Simulation summary

According to PBEsol, Sr incorporated on the Sc sublattice in delafossite CuScO2 in #166 (1 in 7) has a substitution energy E_sub of 3.47 eV. According to HSE06, the (010) surface of GaAlBAs3 in Imm2 (11.3 Å film) has an ionisation energy of 5.07 eV. At the r²SCAN level, the (010) surface of GaAl3BAs5 in Imm2 (7.7 Å film) shows an ionisation energy of 5.19 eV. At the HISS level, the monoclinic ZnHgCdSe3 (0 1 0) surface in #8 (4.2 Å film) shows an ionisation energy of 6.45 eV. At the r2SCAN+SOC level, Ta substituting for Ca (11-fold site) in Ca2AuGe2 in C2/m (1 in 12) shows a density of states within about 0.4 eV of the Fermi energy of 0.276 states/eV per atom. According to PBEsol, the tetragonal SnAu8 (1 0 0) surface in #139 (8.8 Å film) has a mean NN distance of 2.781 angstrom, a film thickness t from the outermost nuclear positions of 7.095 angstrom and a shortest interatomic distance of 2.760 angstrom. At the r²SCAN level, a neutral Nb-on-Se antisite (site 2 of 3) in a sheet of Nb2Mo3S7Se3 (30-atom cell, from the pure elements) shows a formation energy of 3.09 eV. At the HSE06 level, the rhombohedral Sn2SrAs2 (11-20) surface in #166 (8.4 Å film) shows a theoretical bandgap energy of 0.60 eV. At the HSE12 level, As substituting for S in K2Na2SSe in P4mm (1 in 4) (remark: doubtful: differences from other cells or methods may come from unequal k-meshes, smearings or other settings) shows a maximum local spin moment of 0.616 μ_B. According to PBEsol, Se incorporated on the C sublattice (site 2 of 2) in monoclinic Lu4B3C4 in #10 (1 in 16) has a density of states within about 0.4 eV of the Fermi energy of 0.213 states/eV per atom. According to PBEsol, the monoclinic GaCoZr2 (0 1 0) surface in #11 (3.7 Å film) has a surface formation energy of 1.89 J/m². At the HSE06 level, a neutral O-site vacancy (site 2 of 3) in a sheet of CuGeO3 (30-atom cell, from the pure elements) (remark: not the ground state; doubtful: it includes the strain energy of another functional's geometry) shows a formation energy of 3.65 eV. According to r²SCAN, a neutral Te vacancy in Hf3S5Te in P31m (54-atom cell) has a theoretical largest Eg near the Fermi energy of 1.052 eV and a theoretical HOMO-LUMO gap of 0.000 eV. At the HSE06 level, Sb substituting for P (site 2 of 2) in BaCoP2O7 in P-1 (1 in 8) shows a lattice parameter a of 5.376 angstrom, a b of 7.359 angstrom, a lattice parameter c of 7.812 angstrom, an average distance from the dopant site to its 4 nearest neighbors of 1.870 angstrom and a volumetric strain based on volume per atom of 1.280 %. At the r²SCAN level, Nb incorporated on the Ca sublattice in fluorite CaF2 (1 in 8) shows a net magnetic moment of the simulation cell (spin only) of 1 μ_B and a maximum local spin moment of 0.694 μ_B. At the vdW-DF2 level, orthorhombic MoNb2TaSe8 in #25 shows a density of states within about 0.4 eV of the Fermi energy of 0.639 states/eV per atom. At the PBEsol level, a (100)-cut slab of PdRhBaSb2 (about 9 Å thick (on the ordered crystal's own axes), with Co for the outermost Rh) shows an electron work function of 3.77 eV. According to PBEsol+DMFT, the tetragonal NbTa2Ge2 (1 0 0) surface in #127 (10.2 Å film) has a largest local d moment surviving at long times in the paramagnet of 0.091 μ_B, a largest instantaneous d-electron local moment of 1.734 μ_B and a m*/m_band of 1.037. At the r2SCANh level, a neutral Sr vacancy in SrH2S2 in P-3m1 (45-atom cell) (remark: doubtful: the result may have an error that comes from the set-up or the analysis) shows a maximum local spin moment of 0.063 μ_B. At the r²SCAN level, Si incorporated on the As sublattice (site 1 of 2) in monoclinic Sn2Zn2NAs3 in #5 (1 in 12) shows a net magnetic moment of the simulation cell (spin only) of 0.993 μ_B and a maximum local spin moment of 0.239 μ_B. According to r²SCAN, the tetragonal CrMo2W (1 1 0) surface in #99 (8.7 Å film) has a density of states within about 0.2 eV of the Fermi energy of 0.813 states/eV per atom. At the PBEsol level, Zn2PCl in I-42d shows a theoretical bandgap energy of 1.81 eV. At the HSE06 level, Pb incorporated on the vanadium sublattice in monoclinic NbVO4 in #15 (1 in 4) shows a theoretical HOMO-LUMO gap of 0.000 eV, a net magnetic moment of the simulation cell (spin only) of 5 μ_B and a maximum local spin moment of 1.861 μ_B. According to HSE06, N incorporated on the O sublattice (site 3 of 6) in monoclinic AuCsI4O12 in #5 (8.33% N) has a lattice parameter a of 14.12 angstrom, a b of 6.052 angstrom, a lattice parameter c of 8.432 angstrom, an average distance from the dopant site to its 2 nearest neighbors of 1.989 angstrom and a volumetric strain based on volume per atom of 2.278 %. At the PBEsol level, cubic CoIrW6 in #200 shows a lattice parameter a of 4.923 angstrom. At the PBEsol level, a neutral P-on-N antisite in orthorhombic AlGa2N2P in #44 (30-atom cell, from the pure elements) shows a formation energy of 1.27 eV. At the r2SCAN+D3(BJ) level, the (100) surface of In4GaP4As in Imm2 (8.2 Å film) shows an ionisation energy of 5.27 eV. At the mBJ level, Nb incorporated on the Mg sublattice in CaIrO3-type MgGeO3 (1 in 6) (remark: doubtful: the moment doesn't fit the electron count, so bands are partly filled on this k-mesh) shows a net magnetic moment of the simulation cell (spin only) of 2.028 μ_B and a maximum local spin moment of 1.845 μ_B. At the PBEsol level, the tetragonal AuPt2 (1 1 0) surface in #139 (4.0 Å film) shows a density of states within about 0.2 eV of the Fermi energy of 1.798 states/eV per atom. At the HSE06 level, BaRh2Zn in R-3m (remark: doubtful: it includes the strain energy of another functional's geometry) shows a heat of formation of -0.41 eV/atom. According to HSE06, rhombohedral ScRbPo2 in #166 has a bulk modulus of 28 GPa. According to HSE06, a neutral Ti-on-Mn antisite in cubic MnMo2Ti in #216 (32-atom cell, from the pure elements) (remark: doubtful: it includes the strain energy of another functional's geometry) has a formation energy of -2.12 eV.